crystal	symmetry	case	method	remark	result
SnSi5	P3m1	Si_Sn⁰ center (site 2 of 2), supercell size: 36 atoms, chemical potential limit: Sn-rich	GGA-PBEsol	-	formation energy E_f -0.78 eV
triclinic W2La2O9	-	Sn_W center (6-fold site), 1 out of 4	GGA-PBEsol	-	total spin magnetic moment of the cell 2 Bohr magnetons; largest local spin magnetic moment μ_spin 0.521 Bohr magnetons
SrGe2I6	C2/m	sheet, 1 layer	HSE12	-	calculated band gap 3.32 eV
Ru2NdP2	I4/mmm	-	PBEsol+U+SOC	not the ground state	D(E) averaged from about 0.2 eV below to about 0.2 eV above EF 0.399 states/eV per atom; largest local spin magnetic moment μ_spin 2.840 Bohr magnetons; maximum on-site orbital magnetic moment (absolute value) 0.969 Bohr magnetons
ordered ZnS0.25Te0.75	P3m1	Ga_Zn center (site 4 of 4), 1 out of 16	GGA-PBEsol	-	energy of substitution 1.01 eV
Sc5S6	C2/m	-	GGA-PBEsol	without LO-TO splitting	top zone-centre optical mode 345 cm^-1
Rh4Fe	I4/mmm	(001) surface, 9.2-Å-thick slab	GGA-PBEsol	not the ground state	workfunction 5.30 eV
TaYN2O	Pmc21	-	r2SCAN+rVV10	-	mean atomic volume 12.2 Å3/atom
Ca4Hf4O11	Pm	La substituting for Hf (6-fold site), 1 in 8	HSE06	doubtful: two programs disagree under PBEsol	energy of substitution 1.04 eV
CdPbBr2I2	C2/m	2D sheet, 4-layer slab	PBEsol+D3(BJ)	-	E_vac − E_CBM 3.73 eV
SnTl2MgTe4	I-42m	V_Sn⁰ center, periodic cell with 32 atoms	HSE06	-	mean radial shift ⟨Δr⟩ of the defect's first neighbours (negative if inward) -0.622 Å; maximum atomic displacement in the host lattice 3.150 Å
Ba4SeTe3	Pmmm	neutral Ba vacancy (site 1 of 3), 32-atom cell, from the pure elements	GGA-PBEsol	doubtful	formation energy E_f 6.16 eV